Formula; Symmetry; Case; Theory; Remark; Result
W₂Ti₂Mo₄Se₁₅S; P1, No. 1; -; r2SCAN; -; DOS within ~0.4 eV of E_F 0.325 states/eV per atom
Zr₈CN₇; P4/mmm, No. 123; neutral O interstitial, 32-atom supercell; HSE06; -; DOS within ~0.4 eV of E_F 0.221 states/eV per atom
FeAl₆; Cmcm, No. 63; substitutional Sn impurity at the Fe site, 1 of 4 replaced; r2SCAN+rVV10; -; DOS within ~0.4 eV of E_F 0.403 states/eV per atom
Ba₂LiAgCu₂As₄; P4̄m2, No. 115; -; HSE03; -; "DOS within ~0.4 eV of E_F 0.308 states/eV per atom; mixing energy relative to BaAgCuAs₂ and BaLiCuAs₂ in the P4/nmm structure -12.96 meV atom⁻¹"
ScTaRuIr; F4̄3m, No. 216; substitutional Mo impurity at the Ta site, 1 of 8 replaced; r2SCAN; -; DOS within ~0.4 eV of E_F 0.789 states/eV per atom
ThSi2-type YSi₂; I4₁/amd, No. 141; -; TPSS; -; DOS within ~0.4 eV of E_F 0.448 states/eV per atom
La₂Ir₄InAs₃; P4̄m2, No. 115; substitutional Ge impurity at the As site (8-fold site), 1 of 12 replaced; HSE06; -; DOS within ~0.4 eV of E_F 0.365 states/eV per atom
SrMgPt₂Si₂; P3̄m1, No. 164; neutral vacant Sr site, 54-atom supercell; r2SCAN; -; DOS within ~0.4 eV of E_F 0.379 states/eV per atom
anti-CdI2-type Ti₂O; -; substitutional Re impurity at the Ti site, 1 of 18 replaced; HSE06; -; DOS within ~0.4 eV of E_F 0.257 states/eV per atom
Ir₁₄PtAl₃; Pm, No. 6; close dopant pair; SG4; -; DOS within ~0.4 eV of E_F 0.871 states/eV per atom
ZrNbSb; Pnma, No. 62; neutral vacant Sb site, 24-atom supercell; r2SCAN+D3(BJ)-ATM+SOC; -; DOS within ~0.4 eV of E_F 0.566 states/eV per atom
Ta₂MoN₃; Pmc2₁, No. 26; neutral vacant N site (next to 2 Mo and 3 Ta), 24-atom supercell; OFR2; -; DOS within ~0.4 eV of E_F 0.408 states/eV per atom
Ta₄GaTe₂Se₂S₄; Imm2, No. 44; -; HSE06; -; DOS within ~0.4 eV of E_F 0.220 states/eV per atom
SnPb₃; I4̄2d, No. 122; -; HSE06; doubtful: the k-mesh, or the interpolation on it, may be too coarse; DOS within ~0.4 eV of E_F 0.507 states/eV per atom
In₅BN₃P₃; P3m1, No. 156; substitutional Mg impurity at the In site (site 4 of 5), dopant: Mg, 5%; PBEsol; -; DOS within ~0.4 eV of E_F 0.082 states/eV per atom
Ta5W3; P4/mmm; Zr substituting for Ta (site 3 of 3), 1 in 20; r2SCAN+SOC; -; DOS within ~0.4 eV of E_F 0.932 states/eV per atom
Sc₂ZrNi₄Si₄; Immm, No. 71; -; vdW-DF3-opt2; -; DOS within ~0.4 eV of E_F 0.524 states/eV per atom
CaRhZn; C2/m; Cd substituting for Zn, 1 in 12; rev-vdW-DF2; -; DOS within ~0.4 eV of E_F 0.607 states/eV per atom
Ba3Ta2TiO9; P-3m1; -; HSE06; -; DOS within ~0.4 eV of E_F 0.210 states/eV per atom
MoPt4; I4/mmm; Ag substituting for Pt (next to 12 Pt), 2.78% Ag; HSE06; -; DOS within ~0.4 eV of E_F 0.692 states/eV per atom
MgPd₇As₂Te₂; I4/mmm, No. 139; substitutional Se impurity at the Te site, 1 of 4 replaced; r2SCAN+SOC; -; DOS within ~0.4 eV of E_F 0.397 states/eV per atom
Ti₂Ag; I4/mmm, No. 139; substitutional Na impurity at the Ag site, dopant: Na, 20%; OFR2; -; DOS within ~0.4 eV of E_F 0.822 states/eV per atom
Sc₅N₄; R3̄m, No. 166; substitutional P impurity at the N site (site 1 of 2), dopant: P, 25%; HSE12s; -; DOS within ~0.4 eV of E_F 0.275 states/eV per atom
Ta₅W₄Ru; P4/mmm, No. 123; -; PBEsol; -; DOS within ~0.4 eV of E_F 0.567 states/eV per atom
Zr₃PdAl₃Ge₂; P31m, No. 157; substitutional Si impurity at the Ge site, 1 of 6 replaced; r2SCAN; -; DOS within ~0.4 eV of E_F 0.605 states/eV per atom
Ti₂NbPd₈; C2/m, No. 12; -; r2SCAN+D3(BJ)-ATM; -; DOS within ~0.4 eV of E_F 0.543 states/eV per atom
CaRh2GaSi; I4mm; -; HSE06; -; DOS within ~0.4 eV of E_F 0.314 states/eV per atom
Ag₅CuSn₂; Fmm2, No. 42; neutral vacant Ag site (site 2 of 5), 32-atom supercell; HISS; -; DOS within ~0.4 eV of E_F 0.241 states/eV per atom
YbNi₅; P6/mmm, No. 191; -; r2SCAN; 4f moments left out; "DOS within ~0.4 eV of E_F 1.010 states/eV per atom; near-E_F spin polarization -61.85 %; largest local magnetic moment (spin contribution) 0.555 Bohr magnetons"
YRh₄Ge₂; P4₂/mnm, No. 136; -; r2SCAN; -; DOS within ~0.4 eV of E_F 0.628 states/eV per atom
Hf₆FeTe₂; P31m, No. 157; substitutional Cl impurity at the Te site, 1 of 6 replaced; vdW-DF3-opt2; -; DOS within ~0.4 eV of E_F 0.753 states/eV per atom
PtPd; P6̄m2, No. 187; neutral Pd antisite on the Pt site, 36-atom supercell; optPBE-vdW; -; DOS within ~0.4 eV of E_F 1.743 states/eV per atom